Within r2SCAN, LuCo4B4 (P4_2/nmc, No. 137) is found to have a calculated bandgap of 0.00 eV.

Within GW (G0W0@r²SCAN), Cs4Na3Ac7O14 (R3m, No. 160) (start: r²SCAN) is found to have a calculated bandgap of 4.93 eV.

CsTa(PO4)2 (R-3, No. 148) was studied in r2SCAN, where its mean atomic volume equals 16.6 A^3/atom.

Within r²SCAN, from the optical spectrum, Au3Cd5 (I4/mcm, No. 140) is found to have an ω_p,intra of 5.27 eV.

Within r2SCAN, B5C2N5 (P3m1, No. 156) is found to have a total magnetic moment per atom of 0.00 Bohr magnetons per atom.

Within HSE06, vacancy-ordered double perovskite K2PdCl6 (Fm-3m) is found to have a calculated direct band gap of 2.27 eV.

Pt5HgAs (P4/mmm, No. 123) was studied in r2SCAN, where its density ρ equals 17.93 g cm⁻³, its energy relative to competing phases equals 23 meV/atom, its cohesive energy E_c equals 4.67 eV atom⁻¹ and its density of states at the Fermi level equals 0.39 per eV per atom.

Zr5Te6 (Pm, No. 6) was studied in r²SCAN+D4, where its density ρ equals 7.03 g cm⁻³, its energy relative to competing phases equals 45 meV/atom and its density of states at the Fermi level equals 0.42 per eV per atom.

Ra2ZnTeO6 (Fm-3m) was studied in r2SCAN, where its formation energy equals -2.10 eV atom⁻¹.

Within time-dependent LDA, Rh4Ir3P4 (P-6m2, No. 187) is found to have an energy loss at the strongest EEL peak by time-dependent density functional theory of 26.7 eV.

matlockite (PbClF) (P4/nmm) was studied in rev-vdW-DF2, where its total magnetic moment per atom equals 0.00 Bohr magnetons per atom.

Y2ScRuC4 (Immm, No. 71) was studied in r2SCAN, where its total magnetic moment per atom equals 0.02 Bohr magnetons per atom.

Li2LuIr (F-43m) was studied in r2SCAN, where its density ρ equals 9.36 g cm⁻³, its cohesive energy E_c equals 4.01 eV atom⁻¹ and its density of states at the Fermi level equals 0.268 per eV per atom.

SrPt2B2 (I4/mmm) was studied in r2SCAN, where its mean atomic volume equals 16.2 A^3/atom.

Hg3SnF6 (P-1, No. 2) was studied in r²SCAN+rVV10, where its formation energy equals -1.95 eV atom⁻¹.

Within anisotropic Eliashberg theory in r²SCAN, YNb4TcRu4 (R-3m, No. 166) is found to have a Tc within anisotropic Migdal-Eliashberg theory at the r2SCAN level of 13.4 K.